Q: What does the study of a defect (r2SCAN, against HSE06's band edges) give for H in an interstitial position (Hᵢ) in F6 O1 Sn4 [P2₁2₁2₁, no. 19]?
A: The mid-gap defect formation energy in the most favourable chemical-potential limit is 1.39 eV.

Q: What does HSE06 with spin-orbit coupling where it matters, at 300 K give for Al1 Sb1 Te1 [Pnma, no. 62]?
A: The HSE06 hole DOS mass is 0.78 m₀.